Calculated properties

formula	symmetry	functional	result
CsPbGaCl6	P312	GGA-PBEsol	mean electron effective mass 1.27 m_e
ZrTiZn2Cu2In2	P-4m2, tetragonal	r2SCAN+SOC	volume 16.4 Å³/atom